Calculated properties

When Ba2RhIr [R3m] is calculated with r2SCAN+rVV10, the σ_abs/V for a small spherical nanoparticle in water at λ = 400–700 nm is 15 μm²/μm³ and the σ_abs/V for a small spherical nanoparticle in water at λ = 700–1350 nm is 6.4 μm²/μm³.
We ran r2SCAN+rVV10 on Cs2CaYbAs2 [P-4m2] and found that its σ_abs/V for a small spherical nanoparticle in water at λ = 400–700 nm is 3.6 μm²/μm³ and its σ_abs/V for a small spherical nanoparticle in water at λ = 700–1350 nm is 2.8 μm²/μm³.
We ran DFT-r2SCAN on Ba3 In4 Ni4 [I-43m] and found that its σ_abs/V for a small spherical nanoparticle in water at λ = 400–700 nm is 23 μm²/μm³ and its σ_abs/V for a small spherical nanoparticle in water at λ = 700–1350 nm is 6.4 μm²/μm³.
When Bi1 Nb1 Zr2 [P4/mmm] is calculated with DFT-r2SCAN, the σ_abs/V for a small spherical nanoparticle in water at λ = 400–700 nm is 11 μm²/μm³ and the σ_abs/V for a small spherical nanoparticle in water at λ = 700–1350 nm is 4.2 μm²/μm³.
We ran DFT-r2SCAN on Ge1 La4 Ni3 [Pmm2] and found that its σ_abs/V for a small spherical nanoparticle in water at λ = 400–700 nm is 15 μm²/μm³ and its σ_abs/V for a small spherical nanoparticle in water at λ = 700–1350 nm is 5.6 μm²/μm³.
When Sc3Sn7 [Cmmm] is calculated with DFT-r2SCAN, the σ_abs/V for a small spherical nanoparticle in water at λ = 400–700 nm is 12 μm²/μm³ and the σ_abs/V for a small spherical nanoparticle in water at λ = 700–1350 nm is 3.3 μm²/μm³.
When Ag2 Mg4 Rh1 [R-3m] is calculated with DFT-r2SCAN, the σ_abs/V for a small spherical nanoparticle in water at λ = 400–700 nm is 22 μm²/μm³ and the σ_abs/V for a small spherical nanoparticle in water at λ = 700–1350 nm is 5.3 μm²/μm³.
When Ca3 In4 Sn1 [Cmcm] is calculated with DFT-r2SCAN, the σ_abs/V for a small spherical nanoparticle in water at λ = 400–700 nm is 12 μm²/μm³ and the σ_abs/V for a small spherical nanoparticle in water at λ = 700–1350 nm is 3.8 μm²/μm³.
When Ir5 Pt1 S8 [F-43m] is calculated with DFT-r2SCAN, the σ_abs/V for a small spherical nanoparticle in water at λ = 400–700 nm is 11 μm²/μm³ and the σ_abs/V for a small spherical nanoparticle in water at λ = 700–1350 nm is 12 μm²/μm³.
We ran DFT-r2SCAN on Ge1 P1 Y2 [Cmcm] and found that its σ_abs/V for a small spherical nanoparticle in water at λ = 400–700 nm is 12 μm²/μm³ and its σ_abs/V for a small spherical nanoparticle in water at λ = 700–1350 nm is 6.6 μm²/μm³.
We ran DFT-r2SCAN on Ga5 Ir1 Ni4 [P4/mmm] and found that its σ_abs/V for a small spherical nanoparticle in water at λ = 400–700 nm is 21 μm²/μm³ and its σ_abs/V for a small spherical nanoparticle in water at λ = 700–1350 nm is 8.0 μm²/μm³.
When In3 Mg1 Pd4 Sr2 [P-4m2] is calculated with DFT-r2SCAN, the σ_abs/V for a small spherical nanoparticle in water at λ = 400–700 nm is 36 μm²/μm³ and the σ_abs/V for a small spherical nanoparticle in water at λ = 700–1350 nm is 4.2 μm²/μm³.
When Cr8 Ga1 Ta3 [P3m1] is calculated with DFT-r2SCAN, the σ_abs/V for a small spherical nanoparticle in water at λ = 400–700 nm is 8.3 μm²/μm³ and the σ_abs/V for a small spherical nanoparticle in water at λ = 700–1350 nm is 3.2 μm²/μm³.
When Au2 Y4 Zn1 [R-3m] is calculated with DFT-r2SCAN, the σ_abs/V for a small spherical nanoparticle in water at λ = 400–700 nm is 26 μm²/μm³ and the σ_abs/V for a small spherical nanoparticle in water at λ = 700–1350 nm is 7.5 μm²/μm³.
We ran DFT-r2SCAN on Pd9 Sb1 Zr2 [P4/mmm] and found that its σ_abs/V for a small spherical nanoparticle in water at λ = 400–700 nm is 10 μm²/μm³ and its σ_abs/V for a small spherical nanoparticle in water at λ = 700–1350 nm is 3.0 μm²/μm³.
We ran DFT-r2SCAN on Au1 Ca2 N1 Ru1 [P4/mmm] and found that its σ_abs/V for a small spherical nanoparticle in water at λ = 400–700 nm is 34 μm²/μm³ and its σ_abs/V for a small spherical nanoparticle in water at λ = 700–1350 nm is 5.4 μm²/μm³.
When ScHfCu4 [F-43m] is calculated with DFT-r2SCAN, the σ_abs/V for a small spherical nanoparticle in water at λ = 400–700 nm is 19 μm²/μm³ and the σ_abs/V for a small spherical nanoparticle in water at λ = 700–1350 nm is 6.2 μm²/μm³.
When Ga1 Ge4 Pd3 Y2 [P-4m2] is calculated with DFT-r2SCAN, the σ_abs/V for a small spherical nanoparticle in water at λ = 400–700 nm is 14 μm²/μm³ and the σ_abs/V for a small spherical nanoparticle in water at λ = 700–1350 nm is 5.7 μm²/μm³.
We ran DFT-r2SCAN on B1 In4 N3 Ti8 [P-3m1] and found that its σ_abs/V for a small spherical nanoparticle in water at λ = 400–700 nm is 15 μm²/μm³ and its σ_abs/V for a small spherical nanoparticle in water at λ = 700–1350 nm is 4.6 μm²/μm³.
We ran DFT-r2SCAN on In1 Mg4 Sn3 Sr2 [P-4m2] and found that its σ_abs/V for a small spherical nanoparticle in water at λ = 400–700 nm is 10 μm²/μm³ and its σ_abs/V for a small spherical nanoparticle in water at λ = 700–1350 nm is 7.5 μm²/μm³.
When CaY5S6 [C2/m] is calculated with DFT-r2SCAN, the σ_abs/V for a small spherical nanoparticle in water at λ = 400–700 nm is 61 μm²/μm³ and the σ_abs/V for a small spherical nanoparticle in water at λ = 700–1350 nm is 3.0 μm²/μm³.
When Ba2Ru2Ge2C [C2/m] is calculated with DFT-r2SCAN, the σ_abs/V for a small spherical nanoparticle in water at λ = 400–700 nm is 15 μm²/μm³ and the σ_abs/V for a small spherical nanoparticle in water at λ = 700–1350 nm is 8.5 μm²/μm³.
We ran r2SCAN+rVV10 on Ir1 Pd1 Te4 [P2/m] and found that its σ_abs/V for a small spherical nanoparticle in water at λ = 400–700 nm is 16 μm²/μm³ and its σ_abs/V for a small spherical nanoparticle in water at λ = 700–1350 nm is 4.6 μm²/μm³.
We ran DFT-r2SCAN on Ca5 Cu1 In4 [P4/mmm] and found that its σ_abs/V for a small spherical nanoparticle in water at λ = 400–700 nm is 28 μm²/μm³ and its σ_abs/V for a small spherical nanoparticle in water at λ = 700–1350 nm is 6.0 μm²/μm³.
When ZrNbCu2Sn4 [P4mm] is calculated with DFT-r2SCAN, the σ_abs/V for a small spherical nanoparticle in water at λ = 400–700 nm is 11 μm²/μm³ and the σ_abs/V for a small spherical nanoparticle in water at λ = 700–1350 nm is 3.3 μm²/μm³.
When Ge2 Pd8 Si1 [C2/m] is calculated with DFT-r2SCAN, the σ_abs/V for a small spherical nanoparticle in water at λ = 400–700 nm is 18 μm²/μm³ and the σ_abs/V for a small spherical nanoparticle in water at λ = 700–1350 nm is 6.0 μm²/μm³.
When Al2 Ni4 Zr3 [C2/m] is calculated with DFT-r2SCAN, the σ_abs/V for a small spherical nanoparticle in water at λ = 400–700 nm is 16 μm²/μm³ and the σ_abs/V for a small spherical nanoparticle in water at λ = 700–1350 nm is 5.1 μm²/μm³.
We ran DFT-r2SCAN on Pt1 S1 Sb1 [Pca21] and found that its σ_abs/V for a small spherical nanoparticle in water at λ = 400–700 nm is 13 μm²/μm³ and its σ_abs/V for a small spherical nanoparticle in water at λ = 700–1350 nm is 5.4 μm²/μm³.
When Cd2 F1 Sb5 Sr5 [Cmcm] is calculated with r2SCAN+rVV10, the σ_abs/V for a small spherical nanoparticle in water at λ = 400–700 nm is 5.7 μm²/μm³ and the σ_abs/V for a small spherical nanoparticle in water at λ = 700–1350 nm is 0.83 μm²/μm³.
When Ag1 Au2 Y1 [Pmmn] is calculated with DFT-r2SCAN, the σ_abs/V for a small spherical nanoparticle in water at λ = 400–700 nm is 30 μm²/μm³ and the σ_abs/V for a small spherical nanoparticle in water at λ = 700–1350 nm is 4.1 μm²/μm³.
When Fe2Co3 [I4/mmm] is calculated with DFT-r2SCAN, the σ_abs/V for a small spherical nanoparticle in water at λ = 400–700 nm is 14 μm²/μm³ and the σ_abs/V for a small spherical nanoparticle in water at λ = 700–1350 nm is 6.0 μm²/μm³.
When Ta2 Ti2 Zn1 [Fmmm] is calculated with DFT-r2SCAN, the σ_abs/V for a small spherical nanoparticle in water at λ = 400–700 nm is 16 μm²/μm³ and the σ_abs/V for a small spherical nanoparticle in water at λ = 700–1350 nm is 5.0 μm²/μm³.